Computed values

formula & symmetry & case & functional & result \\
\hline
Ba$_8$Ta$_{14}$WTcO$_{48}$ & #149 & - & HSE06, on the structure from r2SCAN, of the electrons alone, at long wavelengths & n 1.888; double refraction 0.227 \\
Ni$_3$Sn$_2$Sb & #71 & - & DFT-r2SCAN & net spin moment 0.00 μ_B/atom \\
CaIr$_2$O$_4$ & #227 & - & DFT-HSE06 & computed minimum direct band gap 3.12 eV; computed fundamental gap including spin–orbit effects 2.86 eV \\
(001) FePd$_2$Au$_2$ surface & #139 & slab: large & DFT-r2SCAN & ΔE_H* (r2SCAN) 0.05 eV; ΔE_O* (r2SCAN) 2.79 eV; E$_{ads}$(H) − E$_{ads}$(O) (r2SCAN) -2.74 eV \\